Simulation summary

Crystal	System	Method	Remark	Result
gas-phase reaction SiMe3(NC4H8) + HF → SiMe3F + pyrrolidine	NC4H8: pyrrolidino	transition-state theory on ωB97M-V//PBE0-D3(BJ)	not checked against measurements; the barrier from the reactants' complex may be much higher	log10(k′/s⁻¹), with k′ the pseudo-first-order rate constant at 100 Pa co-reactant and 200 °C 1.2; log10(k′/s⁻¹), with k′ the pseudo-first-order rate constant at 100 Pa co-reactant and 300 °C 1.3; log10(k′/s⁻¹), with k′ the pseudo-first-order rate constant at 100 Pa co-reactant and 400 °C 1.4
gas-phase reaction SiMe3(OEt) + H2O → SiMe3(OH) + EtOH	-	transition-state theory on PBE0-D3(BJ)	not checked against measurements; the barrier from the reactants' complex may be much higher	log10(k′/s⁻¹), with k′ the pseudo-first-order rate constant at 100 Pa co-reactant and 200 °C -11.4; log10(k′/s⁻¹), with k′ the pseudo-first-order rate constant at 100 Pa co-reactant and 300 °C -9.1; log10(k′/s⁻¹), with k′ the pseudo-first-order rate constant at 100 Pa co-reactant and 400 °C -7.4
the gas-phase reaction MgMe2 + NH3 → MgMe(NH2) + CH4	-	transition-state theory on CCSD(T)//PBE0-D3(BJ)	not checked against measurements; the barrier from the reactants' complex may be much higher	log10(k′/s⁻¹), with k′ the pseudo-first-order rate constant at 100 Pa co-reactant and 200 °C 1.5; log10(k′/s⁻¹), with k′ the pseudo-first-order rate constant at 100 Pa co-reactant and 300 °C 1.9; log10(k′/s⁻¹), with k′ the pseudo-first-order rate constant at 100 Pa co-reactant and 400 °C 2.2
gas-phase reaction Si(nPr)(OMe)3 + HF → SiF(OMe)3 + C3H8	-	transition-state theory on ωB97M-V//PBE0-D3(BJ)	not checked against measurements; the barrier from the reactants' complex may be much higher	log10(k′/s⁻¹), with k′ the pseudo-first-order rate constant at 100 Pa co-reactant and 200 °C -12.6; log10(k′/s⁻¹), with k′ the pseudo-first-order rate constant at 100 Pa co-reactant and 300 °C -10.0; log10(k′/s⁻¹), with k′ the pseudo-first-order rate constant at 100 Pa co-reactant and 400 °C -8.2
gas-phase reaction SiH2Br2 + H2O → SiHBr2(OH) + H2	-	transition-state theory on ωB97M-V//PBE0-D3(BJ)	not checked against measurements; the barrier from the reactants' complex may be much higher	log10(k′/s⁻¹), with k′ the pseudo-first-order rate constant at 100 Pa co-reactant and 200 °C -12.2; log10(k′/s⁻¹), with k′ the pseudo-first-order rate constant at 100 Pa co-reactant and 300 °C -9.6; log10(k′/s⁻¹), with k′ the pseudo-first-order rate constant at 100 Pa co-reactant and 400 °C -7.8
gas-phase reaction Se(OEt)2 + H2O → Se(OH)(OEt) + EtOH	-	transition-state theory on PBE0-D3(BJ)	not checked against measurements; the barrier from the reactants' complex may be much higher	log10(k′/s⁻¹), with k′ the pseudo-first-order rate constant at 100 Pa co-reactant and 200 °C -10.5; log10(k′/s⁻¹), with k′ the pseudo-first-order rate constant at 100 Pa co-reactant and 300 °C -8.3; log10(k′/s⁻¹), with k′ the pseudo-first-order rate constant at 100 Pa co-reactant and 400 °C -6.7
gas-phase reaction SnBr4 + HF → SnFBr3 + HBr	-	transition-state theory on ωB97M(2)//PBE0-D3(BJ)	not checked against measurements; the barrier from the reactants' complex may be much higher	log10(k′/s⁻¹), with k′ the pseudo-first-order rate constant at 100 Pa co-reactant and 200 °C -5.4; log10(k′/s⁻¹), with k′ the pseudo-first-order rate constant at 100 Pa co-reactant and 300 °C -3.8; log10(k′/s⁻¹), with k′ the pseudo-first-order rate constant at 100 Pa co-reactant and 400 °C -2.7
the gas-phase reaction Cu(thd)2 + H2 → CuH(thd) + Hthd	thd: 2,2,6,6-tetramethyl-3,5-heptanedionato	transition-state theory on r2SCAN-D4//PBE0-D3(BJ)	not checked against measurements; the saddle lies below the separated products; oxidative addition wasn't searched	log10(k′/s⁻¹), with k′ the pseudo-first-order rate constant at 100 Pa co-reactant and 200 °C -8.5; log10(k′/s⁻¹), with k′ the pseudo-first-order rate constant at 100 Pa co-reactant and 300 °C -6.3; log10(k′/s⁻¹), with k′ the pseudo-first-order rate constant at 100 Pa co-reactant and 400 °C -4.7
gas-phase reaction ZrMe4 + H2S → ZrMe3(SH) + CH4	-	transition-state theory on CCSD(T)//PBE0-D3(BJ)	not checked against measurements; the barrier from the reactants' complex may be much higher	log10(k′/s⁻¹), with k′ the pseudo-first-order rate constant at 100 Pa co-reactant and 200 °C 0.4; log10(k′/s⁻¹), with k′ the pseudo-first-order rate constant at 100 Pa co-reactant and 300 °C 0.9; log10(k′/s⁻¹), with k′ the pseudo-first-order rate constant at 100 Pa co-reactant and 400 °C 1.3
gas-phase reaction Rh(C5Me5)(CO)2 + H2 → RhH(CO)2 + C5Me5H	-	transition-state theory on PBE0-D3(BJ)	not checked against measurements; the saddle lies below the separated products; oxidative addition wasn't searched	log10(k′/s⁻¹), with k′ the pseudo-first-order rate constant at 100 Pa co-reactant and 200 °C -12.3; log10(k′/s⁻¹), with k′ the pseudo-first-order rate constant at 100 Pa co-reactant and 300 °C -9.5; log10(k′/s⁻¹), with k′ the pseudo-first-order rate constant at 100 Pa co-reactant and 400 °C -7.5
gas-phase reaction Ir(MeCp)(chd) + H2 → IrH(chd) + MeCpH	chd: 1,3-cyclohexadiene	transition-state theory on ωB97M-V//PBE0-D3(BJ)	not checked against measurements; the saddle lies below the separated products; oxidative addition wasn't searched	log10(k′/s⁻¹), with k′ the pseudo-first-order rate constant at 100 Pa co-reactant and 200 °C -17.0; log10(k′/s⁻¹), with k′ the pseudo-first-order rate constant at 100 Pa co-reactant and 300 °C -12.2; log10(k′/s⁻¹), with k′ the pseudo-first-order rate constant at 100 Pa co-reactant and 400 °C -8.8
gas-phase reaction CoBr2 + SiH4 → CoHBr + SiH3Br	-	transition-state theory on ωB97M(2)//PBE0-D3(BJ)	not checked against measurements; the saddle lies below the separated products; oxidative addition wasn't searched	log10(k′/s⁻¹), with k′ the pseudo-first-order rate constant at 100 Pa co-reactant and 200 °C -5.3; log10(k′/s⁻¹), with k′ the pseudo-first-order rate constant at 100 Pa co-reactant and 300 °C -3.7; log10(k′/s⁻¹), with k′ the pseudo-first-order rate constant at 100 Pa co-reactant and 400 °C -2.5
gas-phase reaction TiCp(NMe2)3 + HF → TiF(NMe2)3 + CpH	-	transition-state theory on r2SCAN-D4//PBE0-D3(BJ)	not checked against measurements; the barrier from the reactants' complex may be much higher	log10(k′/s⁻¹), with k′ the pseudo-first-order rate constant at 100 Pa co-reactant and 200 °C 0.1; log10(k′/s⁻¹), with k′ the pseudo-first-order rate constant at 100 Pa co-reactant and 300 °C 0.5; log10(k′/s⁻¹), with k′ the pseudo-first-order rate constant at 100 Pa co-reactant and 400 °C 0.8
gas-phase reaction Ti(OiPr)4 + H2 → TiH(OiPr)3 + iPrOH	-	transition-state theory on r2SCAN-D4//PBE0-D3(BJ)	not checked against measurements; the saddle lies below the separated products	log10(k′/s⁻¹), with k′ the pseudo-first-order rate constant at 100 Pa co-reactant and 200 °C -10.9; log10(k′/s⁻¹), with k′ the pseudo-first-order rate constant at 100 Pa co-reactant and 300 °C -8.2; log10(k′/s⁻¹), with k′ the pseudo-first-order rate constant at 100 Pa co-reactant and 400 °C -6.4
gas-phase reaction Ga(NEt2)3 + H2O → Ga(NEt2)2(OH) + HNEt2	-	transition-state theory on ωB97M(2)//PBE0-D3(BJ)	not checked against measurements; the reactants first form a complex; the barrier from the reactants' complex may be much higher	log10(k′/s⁻¹), with k′ the pseudo-first-order rate constant at 100 Pa co-reactant and 200 °C 4.0; log10(k′/s⁻¹), with k′ the pseudo-first-order rate constant at 100 Pa co-reactant and 300 °C 3.6; log10(k′/s⁻¹), with k′ the pseudo-first-order rate constant at 100 Pa co-reactant and 400 °C 3.4
gas-phase reaction TiI4 + HF → TiFI3 + HI	-	transition-state theory on ωB97M-V//PBE0-D3(BJ)	not checked against measurements; the barrier from the reactants' complex may be much higher	log10(k′/s⁻¹), with k′ the pseudo-first-order rate constant at 100 Pa co-reactant and 200 °C -0.3; log10(k′/s⁻¹), with k′ the pseudo-first-order rate constant at 100 Pa co-reactant and 300 °C 0.4; log10(k′/s⁻¹), with k′ the pseudo-first-order rate constant at 100 Pa co-reactant and 400 °C 0.9
gas-phase reaction Si2H6 + HF → SiH2(SiH3)F + H2	-	transition-state theory on PBE0-D3(BJ)	not checked against measurements; the barrier from the reactants' complex may be much higher	log10(k′/s⁻¹), with k′ the pseudo-first-order rate constant at 100 Pa co-reactant and 200 °C -9.9; log10(k′/s⁻¹), with k′ the pseudo-first-order rate constant at 100 Pa co-reactant and 300 °C -7.5; log10(k′/s⁻¹), with k′ the pseudo-first-order rate constant at 100 Pa co-reactant and 400 °C -5.8
gas-phase reaction ScMe3 + NH3 → ScMe2(NH2) + CH4	-	transition-state theory on ωB97M-V//PBE0-D3(BJ)	not checked against measurements; the reactants first form a complex; the barrier from the reactants' complex may be much higher	log10(k′/s⁻¹), with k′ the pseudo-first-order rate constant at 100 Pa co-reactant and 400 °C 6.3
the gas-phase reaction VF4 + H2O → VF3(OH) + HF	-	transition-state theory on r2SCAN-D4//PBE0-D3(BJ)	not checked against measurements; the saddle lies below the separated products; the barrier from the reactants' complex may be much higher	log10(k′/s⁻¹), with k′ the pseudo-first-order rate constant at 100 Pa co-reactant and 200 °C 1.2; log10(k′/s⁻¹), with k′ the pseudo-first-order rate constant at 100 Pa co-reactant and 300 °C 1.5; log10(k′/s⁻¹), with k′ the pseudo-first-order rate constant at 100 Pa co-reactant and 400 °C 1.7
gas-phase reaction Si(NCO)4 + HF → SiF(NCO)3 + HNCO	-	transition-state theory on CCSD(T)//PBE0-D3(BJ)	not checked against measurements; the barrier from the reactants' complex may be much higher	log10(k′/s⁻¹), with k′ the pseudo-first-order rate constant at 100 Pa co-reactant and 200 °C -9.1; log10(k′/s⁻¹), with k′ the pseudo-first-order rate constant at 100 Pa co-reactant and 300 °C -7.1; log10(k′/s⁻¹), with k′ the pseudo-first-order rate constant at 100 Pa co-reactant and 400 °C -5.7
gas-phase reaction Sn(NMe2)4 + NH3 → Sn(NH2)(NMe2)3 + HNMe2	-	transition-state theory on CCSD(T)//PBE0-D3(BJ)	not checked against measurements; the barrier from the reactants' complex may be much higher	log10(k′/s⁻¹), with k′ the pseudo-first-order rate constant at 100 Pa co-reactant and 200 °C -2.1; log10(k′/s⁻¹), with k′ the pseudo-first-order rate constant at 100 Pa co-reactant and 300 °C -1.2; log10(k′/s⁻¹), with k′ the pseudo-first-order rate constant at 100 Pa co-reactant and 400 °C -0.5
gas-phase reaction Sn(NMe2)4 + HF → SnF(NMe2)3 + HNMe2	-	transition-state theory on PBE0-D3(BJ)	not checked against measurements; the reactants first form a complex; the barrier from the reactants' complex may be much higher; at the collision or kT/h limit	log10(k′/s⁻¹), with k′ the pseudo-first-order rate constant at 100 Pa co-reactant and 400 °C 6.9
gas-phase reaction Ga(NEtMe)3 + H2O → Ga(NEtMe)2(OH) + HNEtMe	-	transition-state theory on ωB97M-V//PBE0-D3(BJ)	not checked against measurements; the saddle lies below the separated products; the reactants first form a complex; the barrier from the reactants' complex may be much higher	log10(k′/s⁻¹), with k′ the pseudo-first-order rate constant at 100 Pa co-reactant and 200 °C 4.4; log10(k′/s⁻¹), with k′ the pseudo-first-order rate constant at 100 Pa co-reactant and 300 °C 4.0; log10(k′/s⁻¹), with k′ the pseudo-first-order rate constant at 100 Pa co-reactant and 400 °C 3.6
gas-phase reaction TiCp(OMe)3 + HF → TiCpF(OMe)2 + MeOH	-	transition-state theory on ωB97M-V//PBE0-D3(BJ)	not checked against measurements; the reactants first form a complex; the barrier from the reactants' complex may be much higher	log10(k′/s⁻¹), with k′ the pseudo-first-order rate constant at 100 Pa co-reactant and 200 °C 3.2; log10(k′/s⁻¹), with k′ the pseudo-first-order rate constant at 100 Pa co-reactant and 300 °C 3.0; log10(k′/s⁻¹), with k′ the pseudo-first-order rate constant at 100 Pa co-reactant and 400 °C 2.8
gas-phase reaction Sn(OtBu)4 + HF → SnF(OtBu)3 + tBuOH	-	transition-state theory on PBE0-D3(BJ)	not checked against measurements; the saddle lies below the separated products; the reactants first form a complex; the barrier from the reactants' complex may be much higher	log10(k′/s⁻¹), with k′ the pseudo-first-order rate constant at 100 Pa co-reactant and 200 °C 5.1; log10(k′/s⁻¹), with k′ the pseudo-first-order rate constant at 100 Pa co-reactant and 300 °C 4.7; log10(k′/s⁻¹), with k′ the pseudo-first-order rate constant at 100 Pa co-reactant and 400 °C 4.4
gas-phase reaction Zn(OEt)2 + HF → ZnF(OEt) + EtOH	-	transition-state theory on PBE0-D3(BJ)	not checked against measurements; the saddle lies below the separated products; the reactants first form a complex; the barrier from the reactants' complex may be much higher	log10(k′/s⁻¹), with k′ the pseudo-first-order rate constant at 100 Pa co-reactant and 400 °C 6.3
gas-phase reaction Ir(Me-amd)(cod) + NH3 → Ir(NH2)(cod) + HMe-amd	Me-amd: N,N'-dimethylacetamidinato, cod: 1,5-cyclooctadiene	transition-state theory on ωB97M-V//PBE0-D3(BJ)	not checked against measurements; the saddle lies below the separated products; a species has a lower, rearranged form; the reactants first form a complex; the barrier from the reactants' complex may be much higher	log10(k′/s⁻¹), with k′ the pseudo-first-order rate constant at 100 Pa co-reactant and 200 °C -7.9; log10(k′/s⁻¹), with k′ the pseudo-first-order rate constant at 100 Pa co-reactant and 300 °C -4.8; log10(k′/s⁻¹), with k′ the pseudo-first-order rate constant at 100 Pa co-reactant and 400 °C -2.7
gas-phase reaction MoCp(allyl)(CO)2 + NH3 → Mo(allyl)(NH2)(CO)2 + CpH	-	transition-state theory on ωB97M(2)//PBE0-D3(BJ)	not checked against measurements; the barrier from the reactants' complex may be much higher	log10(k′/s⁻¹), with k′ the pseudo-first-order rate constant at 100 Pa co-reactant and 200 °C -23.6; log10(k′/s⁻¹), with k′ the pseudo-first-order rate constant at 100 Pa co-reactant and 300 °C -19.0; log10(k′/s⁻¹), with k′ the pseudo-first-order rate constant at 100 Pa co-reactant and 400 °C -15.8
gas-phase reaction TeMe2 + H2O → TeMe(OH) + CH4	-	transition-state theory on PBE0-D3(BJ)	not checked against measurements; the barrier from the reactants' complex may be much higher	log10(k′/s⁻¹), with k′ the pseudo-first-order rate constant at 100 Pa co-reactant and 200 °C -24.2; log10(k′/s⁻¹), with k′ the pseudo-first-order rate constant at 100 Pa co-reactant and 300 °C -19.5; log10(k′/s⁻¹), with k′ the pseudo-first-order rate constant at 100 Pa co-reactant and 400 °C -16.1
gas-phase reaction MoCl4 + H2 → MoHCl3 + HCl	-	transition-state theory on ωB97M(2)//PBE0-D3(BJ)	not checked against measurements; oxidative addition wasn't searched	log10(k′/s⁻¹), with k′ the pseudo-first-order rate constant at 100 Pa co-reactant and 200 °C -9.9; log10(k′/s⁻¹), with k′ the pseudo-first-order rate constant at 100 Pa co-reactant and 300 °C -7.3; log10(k′/s⁻¹), with k′ the pseudo-first-order rate constant at 100 Pa co-reactant and 400 °C -5.5
gas-phase reaction AlCl3 + HF → AlFCl2 + HCl	-	transition-state theory on r2SCAN-D4//PBE0-D3(BJ)	not checked against measurements; the saddle lies below the separated products; the reactants first form a complex; the barrier from the reactants' complex may be much higher; at the collision or kT/h limit	log10(k′/s⁻¹), with k′ the pseudo-first-order rate constant at 100 Pa co-reactant and 200 °C 7.0; log10(k′/s⁻¹), with k′ the pseudo-first-order rate constant at 100 Pa co-reactant and 300 °C 6.9; log10(k′/s⁻¹), with k′ the pseudo-first-order rate constant at 100 Pa co-reactant and 400 °C 6.9
the gas-phase reaction SeBr2 + NH3 → SeBr(NH2) + HBr	-	transition-state theory on r2SCAN-D4//PBE0-D3(BJ)	not checked against measurements; the saddle lies below the separated products; the barrier from the reactants' complex may be much higher	log10(k′/s⁻¹), with k′ the pseudo-first-order rate constant at 100 Pa co-reactant and 200 °C 0.3; log10(k′/s⁻¹), with k′ the pseudo-first-order rate constant at 100 Pa co-reactant and 300 °C 0.6; log10(k′/s⁻¹), with k′ the pseudo-first-order rate constant at 100 Pa co-reactant and 400 °C 0.9